| formula | system | method | Wiberg bond order between the central In and the leaving O | IAO charge on the central In atom [e] | charge of the departing O atom in the intrinsic atomic orbital basis [e] |
|---|---|---|---|---|---|
| intermediate for In-O bond breaking in aqueous H2SO4 etching of In2O3 (cluster model In(OH)2(H2O)-OIn(OH)2(H2O)) | 3 further explicit waters, etchant at 1 mol/L, its parts already together, a path on which the metal first binds the new group; at this point: with the bond whole and a new group other than water on the metal | ωB97M-V/SMD//B3LYP-D4 | 0.37 | 1.57 | -0.91 |